{"formula": "wurtzite AlN", "sg": "P63mc", "case": "Ge on Al's site next to Zn on Al's site, charge +1, spin 1/2, about C1 symmetry, nucleus: Al with 4 N at 1.86 to 1.90 Å, 1.9 Å from the atom with the most spin", "xc": "HSE06", "remark": "the isotropic part lacks core polarization", "isotropic ²⁷Al hyperfine coupling a [MHz]": -25.0, "axial ²⁷Al hyperfine coupling b (A∥ = a + 2b) [MHz]": 1.18}